Computed values

compound & system & functional & remark & result \\
\hline
a-InGaZnO$_4$ cooled at a rate of 3 × 10¹² K/s & mean spectrum of 8 random O atoms, defect-free, quenched sample 2, 1 eV broadening, energy scale calibrated to ZnO's measured peak & r²SCAN with half a core hole & not checked against measurements; a learned potential made the glass & σ$_{peak}$ (O K-edge absorption, 1st of 2 peaks) 0.95 Mb; O K-edge XAS peak cross-section (peak 2 of 2) 0.98 Mb \\
amorphous InGaZnO_x (In/Ga/Zn molar ratio 1/2/1) & O atom (neighbours Ga at 1.85 Å (which has 4 O), Ga at 1.97 Å (5 O), In at 2.10 Å (5 O)), defect-free, quenched sample 2, 1 eV broadening, energy scale calibrated to ZnO's measured peak & LAK with a full core hole on r²SCAN geometries & not checked against measurements; a learned potential made the glass & σ$_{peak}$ (O K-edge absorption, 1st of 2 peaks) 0.86 Mb; O K-edge XAS peak cross-section (peak 2 of 2) 1.06 Mb \\
amorphous InGaZnO_x (In/Ga/Zn molar ratio 2/2/1) & O atom (neighbours Ga at 1.87 Å (which has 4 O), Ga at 1.95 Å (5 O), In at 2.16 Å (5 O), Zn at 2.24 Å (6 O)), defect-free, quenched sample 3, 1 eV broadening, energy scale calibrated to ZnO's measured peak & r²SCAN with a full core hole & not checked against measurements; a learned potential made the glass & σ$_{peak}$ (O K-edge absorption, 1st of 3 peaks) 1.25 Mb; O K-edge XAS peak cross-section (peak 2 of 3) 0.81 Mb; peak absorption cross section σ$_{peak}$ at the oxygen K edge (3rd peak out of 3) 0.38 Mb \\
amorphous InGaZnO_x (In/Ga/Zn molar ratio 5/1/3) & O atom (neighbours Ga at 1.83 Å (which has 5 O), In at 2.10 Å (5 O), In at 2.16 Å (4 O); 3.34 Å from the defect) at an O vacancy (charge 0; the missing O was bonded to 3 In and 1 Zn; nearest metals In at 1.7 Å, In at 1.8 Å, In at 2.7 Å, Zn at 2.7 Å and In at 3.6 Å), 1 eV broadening, energy scale calibrated to ZnO's measured peak & r²SCAN with half a core hole & not checked against measurements; a learned potential made the glass & σ$_{peak}$ (O K-edge absorption, 1st of 3 peaks) 0.94 Mb; O K-edge XAS peak cross-section (peak 2 of 3) 1.11 Mb; peak absorption cross section σ$_{peak}$ at the oxygen K edge (3rd peak out of 3) 0.43 Mb \\
amorphous InGaZnO_x (In/Ga/Zn molar ratio 3/1/2) & O atom (neighbours Ga at 1.87 Å (which has 4 O), In at 2.17 Å (5 O), In at 2.21 Å (6 O); 2.96 Å from the defect) at an O vacancy (charge 0; the missing O was bonded to 1 In, 1 Ga and 2 Zn; nearest metals Ga at 1.7 Å, Zn at 1.8 Å, Zn at 1.9 Å, In at 2.6 Å and Ga at 3.3 Å), 1 eV broadening, energy scale calibrated to ZnO's measured peak & r²SCAN with a full core hole & not checked against measurements; a learned potential made the glass & σ$_{peak}$ (O K-edge absorption, 1st of 2 peaks) 0.91 Mb; O K-edge XAS peak cross-section (peak 2 of 2) 0.91 Mb \\
amorphous InGaO_x (In/Ga = 1/1) & O atom (of a hydroxyl; neighbours Ga at 1.93 Å (which has 5 O), In at 2.12 Å (5 O); H at 0.993 Å; 0.99 Å from the defect) at interstitial H (charge +1; as a hydroxyl; nearest metals Ga at 2.4 Å, In at 2.6 Å, In at 2.6 Å, In at 2.9 Å and In at 3.2 Å), 1 eV broadening, energy scale calibrated to ZnO's measured peak & r²SCAN with a full core hole & not checked against measurements; a learned potential made the glass & σ$_{peak}$ (O K-edge absorption, 1st of 2 peaks) 1.63 Mb; O K-edge XAS peak cross-section (peak 2 of 2) 0.40 Mb \\
amorphous InGaZnO_x (In/Ga/Zn molar ratio 4/1/1) & O atom (of a hydroxyl; neighbours In at 2.07 Å (which has 5 O), In at 2.16 Å (6 O); H at 0.999 Å; 1.0 Å from the defect) at interstitial H (charge +1; as a hydroxyl; nearest metals In at 2.7 Å, In at 2.8 Å, In at 2.9 Å, In at 3.0 Å and In at 3.1 Å), 1 eV broadening, energy scale calibrated to ZnO's measured peak & r²SCAN with a full core hole & not checked against measurements; a learned potential made the glass; includes a lasting rearrangement of the glass & σ$_{peak}$ (O K-edge absorption, 1st of 2 peaks) 0.84 Mb; O K-edge XAS peak cross-section (peak 2 of 2) 1.19 Mb \\
amorphous InGaZnO_x (In/Ga/Zn molar ratio 4/2/3) & O atom (neighbours Ga at 1.85 Å (which has 4 O), Zn at 1.91 Å (4 O), In at 2.14 Å (5 O)), defect-free, quenched sample 3, 1 eV broadening, energy scale calibrated to ZnO's measured peak & r²SCAN with half a core hole & not checked against measurements; a learned potential made the glass & σ$_{peak}$ (O K-edge absorption, 1st of 3 peaks) 0.94 Mb; O K-edge XAS peak cross-section (peak 2 of 3) 0.96 Mb; peak absorption cross section σ$_{peak}$ at the oxygen K edge (3rd peak out of 3) 0.88 Mb \\
amorphous In-Ga-Zn oxide (In:Ga:Zn = 10:1:1) & O atom (neighbours In at 2.08 Å (which has 5 O), In at 2.19 Å (5 O), In at 2.21 Å (5 O), In at 2.27 Å (5 O)), defect-free, quenched sample 1, 1 eV broadening, energy scale calibrated to ZnO's measured peak & LAK with a full core hole on r²SCAN geometries & not checked against measurements; a learned potential made the glass & σ$_{peak}$ (O K-edge absorption, 1st of 2 peaks) 0.95 Mb; O K-edge XAS peak cross-section (peak 2 of 2) 0.79 Mb \\
amorphous InGaZnO_x (In/Ga/Zn molar ratio 5/1/6) & O atom (neighbours Ga at 1.86 Å (which has 4 O), Zn at 1.96 Å (4 O), In at 2.15 Å (5 O), Zn at 2.29 Å (4 O); 2.83 Å from the defect) at an O vacancy (charge +2; the missing O was bonded to 1 In, 1 Ga and 2 Zn; nearest metals In at 2.2 Å, Zn at 2.6 Å, Zn at 2.8 Å, Ga at 2.9 Å and Zn at 3.0 Å), 1 eV broadening, energy scale calibrated to ZnO's measured peak & r²SCAN with half a core hole & not checked against measurements; a learned potential made the glass; the structure isn't a minimum in HSE06 & σ$_{peak}$ (O K-edge absorption, 1st of 3 peaks) 1.00 Mb; O K-edge XAS peak cross-section (peak 2 of 3) 1.24 Mb; peak absorption cross section σ$_{peak}$ at the oxygen K edge (3rd peak out of 3) 0.58 Mb \\
amorphous InGaZnO_x (In/Ga/Zn molar ratio 1/1/2) & O atom (of a hydroxyl; neighbours Ga at 1.87 Å (which has 4 O), Zn at 1.93 Å (4 O); H at 1.012 Å; 1.01 Å from the defect) at interstitial H (charge +1; as a hydroxyl; nearest metals Zn at 2.3 Å, Ga at 2.4 Å, Ga at 2.7 Å, Zn at 2.9 Å and Zn at 3.1 Å), 1 eV broadening, energy scale calibrated to ZnO's measured peak & r²SCAN with half a core hole & not checked against measurements; a learned potential made the glass; includes a lasting rearrangement of the glass & σ$_{peak}$ (O K-edge absorption, 1st of 2 peaks) 1.04 Mb; O K-edge XAS peak cross-section (peak 2 of 2) 1.33 Mb \\
amorphous InGaZnO_x (In/Ga/Zn molar ratio 2/1/1) & mean spectrum of 8 random O atoms, defect-free, quenched sample 1, 1 eV broadening, energy scale calibrated to ZnO's measured peak & r²SCAN with half a core hole & not checked against measurements; a learned potential made the glass & σ$_{peak}$ (O K-edge absorption, 1st of 2 peaks) 0.91 Mb; O K-edge XAS peak cross-section (peak 2 of 2) 0.92 Mb \\
amorphous In-Ga-Zn oxide (In:Ga:Zn = 1:3:2) & O atom (neighbours Ga at 1.90 Å (which has 5 O), In at 2.09 Å (5 O), In at 2.22 Å (6 O)), defect-free, quenched sample 2, 1 eV broadening, energy scale calibrated to ZnO's measured peak & r²SCAN with half a core hole & not checked against measurements; a learned potential made the glass & σ$_{peak}$ (O K-edge absorption, 1st of 3 peaks) 1.11 Mb; O K-edge XAS peak cross-section (peak 2 of 3) 0.64 Mb; peak absorption cross section σ$_{peak}$ at the oxygen K edge (3rd peak out of 3) 0.55 Mb \\
amorphous In-Zn oxide (In:Zn = 1:3) & O atom (neighbours Zn at 1.97 Å (which has 4 O), Zn at 1.99 Å (4 O), Zn at 2.01 Å (5 O), Zn at 2.02 Å (4 O)), defect-free, quenched sample 3, 1 eV broadening, energy scale calibrated to ZnO's measured peak & r²SCAN with half a core hole & not checked against measurements; a learned potential made the glass & σ$_{peak}$ (O K-edge absorption, 1st of 4 peaks) 0.90 Mb; O K-edge XAS peak cross-section (peak 2 of 4) 1.04 Mb; peak absorption cross section σ$_{peak}$ at the oxygen K edge (3rd peak out of 4) 0.77 Mb; O K-edge NEXAFS peak height (absolute cross section, 4th of 4 peaks) 0.47 Mb \\
a-Ga$_2$O$_3$ & O atom (neighbours Ga at 1.84 Å (which has 4 O), Ga at 1.86 Å (4 O), Ga at 2.03 Å (5 O)), defect-free, quenched sample 1, 1 eV broadening, energy scale calibrated to ZnO's measured peak & r²SCAN with half a core hole & not checked against measurements; a learned potential made the glass & σ$_{peak}$ (O K-edge absorption, 1st of 3 peaks) 1.10 Mb; O K-edge XAS peak cross-section (peak 2 of 3) 1.03 Mb; peak absorption cross section σ$_{peak}$ at the oxygen K edge (3rd peak out of 3) 0.55 Mb \\
amorphous InGaO_x (In/Ga = 3/1) & O atom (neighbours Ga at 1.82 Å (which has 4 O), In at 2.14 Å (5 O), In at 2.19 Å (5 O)), defect-free, quenched sample 3, 1 eV broadening, energy scale calibrated to ZnO's measured peak & r²SCAN with a full core hole & not checked against measurements; a learned potential made the glass & σ$_{peak}$ (O K-edge absorption, 1st of 4 peaks) 1.15 Mb; O K-edge XAS peak cross-section (peak 2 of 4) 0.77 Mb; peak absorption cross section σ$_{peak}$ at the oxygen K edge (3rd peak out of 4) 0.59 Mb; O K-edge NEXAFS peak height (absolute cross section, 4th of 4 peaks) 0.40 Mb \\